crystal, space group, case, functional, remark, result
bond cleavage in MoOCl₃* yielding MoCl₃* and O* on the Mo/N-terminated (001) facet of β-phase Mo₂N, -, -, RPBE//rev-vdW-DF2, this method puts whole depositions too far uphill, ΔE_r (each adsorbed species calculated separately) 1.03 eV
InGaZnO₄ in the amorphous state, -, "In atom (neighbours O at 2.13, 2.13, 2.14 and 2.16 Å; H at 1.78 Å; nearest metal Zn at 2.99 Å; 1.78 Å from the defect) at an O vacancy holding two H (charge 0; as two H on metals; the missing O was bonded to 1 In, 1 Ga and 1 Zn; nearest metals Ga at 1.9 Å, Zn at 2.3 Å, In at 2.5 Å, Ga at 2.8 Å and Ga at 3.1 Å)", r²SCAN, not checked against measurements; a learned potential made the glass; includes a lasting rearrangement of the glass; with the core hole its sign may differ, initial-state ΔBE(In 1s) vs. the In mean in the defect-free film 0.37 eV; change in the atom's initial-state In 1s binding energy on introducing the defect -0.36 eV
non-crystalline In-Zn oxide of metal composition In:Zn = 1:3, -, "O vacancy (charge +1; the missing O was bonded to 1 In and 3 Zn; nearest metals In at 1.9 Å, Zn at 2.2 Å, Zn at 2.5 Å, Zn at 2.5 Å and In at 3.3 Å)", r²SCAN, not checked against measurements; a learned potential made the glass; it may ionize in a larger cell; this form is never the stable one in HSE06, "square root of the second central moment of the full EPR spectrum due to In, Ga and H hyperfine interactions 296.0 mT; root-mean-square width of the entire electron spin resonance spectrum arising from indium, gallium and hydrogen hyperfine interactions (neglecting the nucleus that broadens it most) 45.3 mT; normalized participation ratio of the spin density (~150-atom cell) 0.088"
"α-cristobalite SiO₂(101) precovered with 4.9 F/nm², with a further 1.2 HF/nm² adsorbed", -, 1.63 nm² cell, RPBE//r2SCAN+rVV10, "a rebuilt layer, which a real surface needn't reach", "shift of the vacuum level from the unmodified surface, relative to the potential deep in the slab -0.21 eV"
IrSi, Pnma, 0.2 at.% excess Si, RPBE + transition-state theory with r2SCAN vibrations, "the same calculation in r2SCAN missed its lab check on diffusion in compounds; the perfect crystal would probably distort at 0 K; a lower path may exist; the crystal distorts easily, so it may depend on the cell; may not be converged with the cell's size", "E_a of the net-transport (non-tracer) diffusivity of Si along a at 300 °C 2.47 eV; log10 D_Si (cm²/s) at 100 °C, ∥ a, net transport, not tracer -35.3; log10 D_Si (cm²/s) at 300 °C, ∥ a, net transport, not tracer -23.6; log10 D_Si (cm²/s) at 400 °C, ∥ a, net transport, not tracer -20.4"
monoclinic ordered Hf₀.₅Zr₀.₅O₂, Pc, "W–vacancy complex (W(Hf)–V(Zr)), an ordered alloy, in its lowest form at each charge", HSE, not checked against measurements, "(2-/3-) charge transition level above the VBM 3.60 eV; shift per unit pressure of the (-2/-3) defect level measured from the valence band edge, E_T − E_V -6 meV/GPa; pressure coefficient of the depth of the (-2/-3) charge transition level below the conduction band edge 17 meV/GPa"
L21 ScPd₂Ga, -, r2SCAN structure, r2SCAN + SOC, the lattice has imaginary phonons at 295 K in one or more functionals, ρ₀λ product (constant mean free path approximation) 9.62 ×10⁻¹⁶ Ω m²
"amorphous multicomponent oxide with In, Ga and Zn cations in a mole ratio of 1:3:2", -, metal with a share of the trapped electrons at an O vacancy (charge 0), r²SCAN, such values missed their lab check; a learned potential made the glass, zinc-67 quadrupolar coupling magnitude C_Q averaged across 4 sites where the atom is zinc 23.5 MHz; minimum magnitude of the ⁶⁷Zn quadrupolar coupling constant C_Q over 4 sites where that atom is Zn 12.8 MHz; maximum magnitude of the ⁶⁷Zn quadrupolar coupling constant C_Q over 4 sites where that atom is Zn 36.5 MHz; 1σ spread in the magnitude of C_Q(⁶⁷Zn) across 4 Zn sites 10.0 MHz; average absolute value of e²qQ/h (C_Q) for ⁷¹Ga at 23 such sites occupied by gallium 18.5 MHz; min abs(C_Q) of ⁷¹Ga for 23 sites with Ga as that atom 5.4 MHz
monoclinic Ga₂O₃, -, "substitutional C impurity at the O site, in its lowest form at each charge", HSE, not checked against measurements, "(0/-) charge transition level above the VBM 3.70 eV; shift per unit pressure of the (0/-1) defect level measured from the valence band edge, E_T − E_V 2 meV/GPa; pressure coefficient of the depth of the (0/-1) charge transition level below the conduction band edge 44 meV/GPa"
clean (110) surface of GaP, -, "reaction Al(CH3)3(g) → Al(CH3)2* + CH3* (dissociative adsorption; Al(CH3)2 goes to the P atom and CH3 to the Ga atom) at two bonded surface atoms (bare Ga and bare P), 1.25 nm² cell", RPBE//r2SCAN+rVV10, r2SCAN+rVV10 missed its lab check on barriers, reaction barrier with respect to the adsorbed initial state -0.11 eV; transition state energy E_TS referenced to the non-interacting reactants -0.17 eV; reverse barrier 0.02 eV; effective activation barrier E_eff (maximum height of any state above any preceding state) 0.00 eV
Mo(C₂H₅)F* dissociation to Mo(C₂H₅)* + F* at the (110) surface of molybdenum, -, -, harmonic transition-state theory on rev-vdW-DF2, this method missed its lab check on barriers, base-10 logarithm of the forward reaction rate constant in s⁻¹ at 200 °C 5.5; base-10 logarithm of the forward reaction rate constant in s⁻¹ at 300 °C 6.8; base-10 logarithm of the forward reaction rate constant in s⁻¹ at 400 °C 7.7; log10 of the reverse reaction rate per site in s⁻¹ at unit coverages and 300 °C 11.2
amorphous TiO2 with 4.1 OH per nm², -, "tris(acetylacetonato)ruthenium adsorbed, 1.46 nm² cell, gas at 10 Pa", transition-state theory on rev-vdW-DF2//r2SCAN+rVV10, "not checked against measurements; a lower, reacted state exists; one patch of a glass that a learned potential made", "log10 of the equilibrium fractional coverage of the molecular (non-dissociated) precursor state at 250 °C, ignoring its reactions -5.6"
the reaction CCCHCO* → CCHCC* + O* on Cu(111), -, -, rev-vdW-DF2, -, "length of the breaking C-O bond in the transition state 2.09 angstrom; transition-state imaginary-mode wavenumber with immobile slab atoms, sign dropped 341 cm-1; Bader charge on the adsorbate in the transition state (net) -1.63 e; ZPE correction to the forward barrier -0.06 eV"
bare Si(001)-2×1, -, "band of the Si-H stretch of SiH bonded to three Si (one mode per cell) at the reacting site after the step SbH3(g) → SbH2* + H* (at the two atoms of one dimer (bare Si and bare Si)), 2.4 nm² cell", r2SCAN+rVV10, "not checked against measurements; this method's intensities are noisy on Si and Ge, and weak ones by twofold or more; the product may have lower forms", "integrated IR absorption intensity per cell, polarised along the surface normal 13 km/mol"
MgO, -, substitutional Ga impurity at the Mg site, HSE, a lower state may be missing; the host's gap may be too narrow; this method missed its lab check, (+/-) charge transition level above the VBM 5.68 eV; (+/-) charge transition level below the CBM 0.85 eV
the gas-phase reaction ZnH(OH) → Zn(OH) + H, -, -, ωB97M(2)//PBE0-D3(BJ), -, BDE at 298 K 341.7 kJ/mol
ordinary Hf–O bond in the vicinity of the interface of amorphous HfO₂ on amorphous InGa₃Zn₂O₈, -, "3.0 Å into the amorphous HfO2 from interface 1, total charge 0, reaction: Hf-O + H2O → Hf-OH + H-O", HSE, one path at one site in one model; an end point may not be fully relaxed; may include a change elsewhere in the stack; the products have a lower arrangement; not checked against measurements, formation energy of the final state from the neutral site and gas-phase H₂O 0.63 eV
gaseous CH3C(NH)NH2, -, -, PBE0-D3(BJ), -, C-H bond distance 1.09 angstrom; C-C distance 1.50 Å; shortest C-N distance 1.270 angstrom; upper end of the C-N bond length range 1.37 angstrom; shortest N-H distance 1.000 angstrom; upper end of the N-H bond length range 1.01 angstrom
"a-SiOₓ (x = 1.5, Si₄₄O₆₆ model)", -, "reaction Si-O + H2O → Si-OH + H-O of one molecule with one Si-O bond, at one 1.63 Å bond picked as typical, with the attacked Si bonded to 4 O, and the leaving O to 2 Si at an angle of 156° to the bond, with the molecule beside it, before it reacts", r2SCAN+rVV10, the glass is a bond-switching model, leaving-group distance d(Si–O_lg) at the attacked Si 1.62 angstrom; internuclear distance r between the attacked silicon and the oxygen of the attacking molecule 3.25 angstrom; distance between the attacking molecule's oxygen and the transferring hydrogen 0.97 angstrom; distance between the leaving-group oxygen and the transferring hydrogen 2.92 angstrom
organosilica glass (SiCOH) with equimolar CH3 and Si (model composition Si₂₂C₂₂O₃₃H₆₆), -, "reaction Si-CH3 + H2O → Si-OH + CH4 of one molecule with one Si-CH3 bond, at one 1.84 Å bond picked as typical, with the attacked Si bonded to 3 O and 1 C, and the leaving C to 3 H and 1 Si at angles of 111°, 111° and 111° to the bond, at the transition state", r2SCAN+rVV10, the glass is a bond-switching model, imag. freq. (rest of host fixed) 1145 cm-1; leaving-group distance d(Si–C_lg) at the attacked Si 2.18 angstrom; internuclear distance r between the attacked silicon and the oxygen of the attacking molecule 1.85 angstrom; distance between the attacking molecule's oxygen and the transferring hydrogen 1.14 angstrom; distance between the leaving-group carbon and the transferring hydrogen 1.45 angstrom
Ru(0001) with a quarter monolayer of atomic oxygen adsorbed at hcp hollows in a (2×2) arrangement, -, "O atom (bonded to C, and to 2 Ru of the surface) of intact adsorbed butanal, coverage 0.99 per nm²", RPBE ΔSCF on r2SCAN+rVV10 geometries, not checked against measurements, "core-level O 1s binding-energy shift (relative to O bonded to C in gaseous butanal, after adding the adsorbate-free surface's work function) -2.50 eV"
elementary step CNH₂* → NH₂* + C* on Al₃Sc(111) with mixed Al/Sc termination, -, -, rev-vdW-DF2, this method missed its lab check, activation energy from the adsorbed reactant 1.25 eV
bare TiN(100), -, "surface Ti atom (bonded to H and 5 N; 0.1 Å above the adsorbate-free surface's top heavy atom) beside reacted HF (split into F (on Ti) and H (on Ti)), coverage 0.86 per nm²", PBEsol ΔSCF on r2SCAN+rVV10 geometries, "its lab check passed, but had no case like this; other products may be lower", Ti 2p3/2 binding energy shift relative to the substrate peak 0.14 eV
amorphous HfO2 with 6.7 OH per nm², -, "reaction [C6H6N]* + MoCl5 → Cl* + [C6H6N]MoCl4 at a full inhibitor layer of aniline (bound by aniline + OH* → C6H6N* + H2O; 4.2 per nm²), 1.19 nm² cell, gas at 10 Pa", transition-state theory on rev-vdW-DF2//r2SCAN+rVV10, "not checked against measurements; from a constrained structure, not a true saddle; one patch of a glass that a learned potential made; with estimated vibrations", log10 of the reverse rate constant in s⁻¹ at 400 °C -3.5; log10 of the probability of reaction per gas-surface collision at 400 °C -10.4
a shorted capacitor of wurtzite Al0.67Sc0.33N (0001) between Al(111) electrodes, -, "8 cation planes thick, ordered alloy with zigzag chains of the rarer cation, fcc Al strained to fit the film, abrupt single-domain model, with 1 N added for each outermost cation at its top interface, polarized toward the top interface, planes counted from the interface that the polarization points away from", r2SCAN+rVV10, not checked against measurements; an electrode reconstructed, N(E_F) in cation plane 7 0.0011 per eV per cation; N(E_F) in cation plane 8 0.0050 per eV per cation
otherwise H-passivated 4H-SiC (0001) surface, -, "reaction SiH3* + H* → SiH2* + H2(g) (elimination from an adsorbed fragment; the group's H leaves with the other site's H, and its Si atom bonds to that site) at two neighbouring top atoms (Si-SiH3 and Si-H), 0.98 nm² cell", transition-state theory on HSE06-D3(BJ)//r2SCAN+rVV10, not checked against measurements, barrier-crossing rate constant at 1100 °C expressed as log10(k/s⁻¹) 1.9; barrier-crossing rate constant at 1350 °C expressed as log10(k/s⁻¹) 3.6; barrier-crossing rate constant at 1600 °C expressed as log10(k/s⁻¹) 4.8
gas-phase ion-pair formation e⁻ + c-C4H2F6 → C4H2F5⁺ (SMILES F[C]1CC(F)(F)C1(F)F) + F⁻ + e⁻, -, "parent molecule: 1,1,2,2,3,3-hexafluorocyclobutane", B2GP-PLYP-D3(BJ)//ωB97X-D3(BJ), not checked against measurements, thermodynamic energy threshold E_thr at 0 K 10.55 eV
gaseous VI4, -, name: vanadium tetraiodide, binary-encounter-Bethe (BEB) theory on Hartree-Fock orbitals with an ωB97M-V threshold, not checked against measurements; its ionization threshold is unsure; Hartree-Fock's electronic state may differ from DFT's, Maxwellian-averaged ionization rate coefficient at an electron temperature of 2 eV 1.1e-15 m³/s; Maxwellian-averaged ionization rate coefficient at an electron temperature of 3 eV 8.3e-15 m³/s; Maxwellian-averaged ionization rate coefficient at an electron temperature of 5 eV 4.6e-14 m³/s; Maxwellian-averaged ionization rate coefficient at an electron temperature of 10 eV 2e-13 m³/s
single gas-phase pair of neutral Mn and Re atoms, -, "lowest electronic state found, relative to the separate atoms", scalar-relativistic CCSD(T), "not checked against measurements; lacks spin-orbit coupling, which matters here; less sure, as one determinant describes the pair poorly", interaction potential at an internuclear distance of 1.6 Å 4.990 eV; interaction potential at an internuclear distance of 2 Å 1.399 eV; interaction potential at an internuclear distance of 2.2 Å 0.777 eV
cubic Al, Fm3̄m, "(7 -1 1) surface, unreconstructed, vicinal to (100)", LDA on rescaled PBEsol geometries, not checked against measurements, work function Φ 4.37 eV
gas-phase reaction W(NEt2)6 + NH3 → W(NH2)(NEt2)5 + HNEt2, -, -, PBE0-D3(BJ), -, imaginary frequency of the transition state (absolute value) 151 cm-1; N-H distance of the breaking bond at the TS 1.017 angstrom; W-N distance of the breaking bond at the TS 2.627 angstrom; d(N-H) of the forming bond in the transition state 1.856 angstrom; d(W-N) of the forming bond in the transition state 2.318 angstrom
Hf₀.₅Zr₀.₅O₂ in the polar orthorhombic Pca2_1 structure with V replacing 12.5% of the cations and 3.12% of the cation sites left empty for charge compensation, -, "stress-free, one quasi-random Zr14Hf13V4O64 cell, uniform polarization reversal with oxygen crossing the cation planes, through Pbcm", HSE06 on r2SCAN+rVV10 geometries, not checked against measurements, polarization reversal barrier 167.4 meV per formula unit